First-principles data

## BaSiP2O8 (space group #12), biaxial ε∥ = -0.8%, (001) plane
MACE-MPA-0 (machine-learned potential) results
volume: 12.9 Å^3/atom

## MnPtNi2 intermetallic (space group #123)
rMS-RPBEl results
net spin moment: 1.31 μB/atom

## Pt5Zn3 intermetallic (space group #65), +1% axial strain in the [001] direction
DFT-r2SCAN results
calculated electronic band gap: 0.00 eV

## C4HN5 (space group P21/c), +2.4% biaxial strain in the (010) plane, other dimensions held
r²SCAN+D3(BJ) results
remark: doubtful
hole effective mass (harmonic mean over directions): 6.771 m_e

## cesium sodium zinc fluoride (Cs2NaZnF6) (space group #225), biaxial ε∥ = -0.5%, (111) plane
DFT-PBEsol results
remark: doubtful: the average over energy may be far from the value at the Fermi level itself, and can even change the other way
DOS near EF (about ±0.2 eV): 0.951 states/eV per atom

## sodium copper carbide (NaCuC2) (space group #123)
DFT-r2SCAN results
formation enthalpy: 0.22 eV per atom

## cadmium cobalt oxide (CdCo3O4) (space group #166)
DFT-PBEsol results
formation enthalpy: -0.55 eV per atom

## C20H10N2 (space group #2)
rVV10 results
CBM effective mass: 3.03 m_e